With MS0, we obtain for Mg2 N1 O1 Sc6 in Fm-3m, no. 225 a formation enthalpy of -1.08 eV/atom.

Calculations on Co1 Cr1 Fe1 Si1 in F-43m, no. 216 with PET-OMat-S (machine-learned potential) yield a formation enthalpy of -0.29 eV/atom.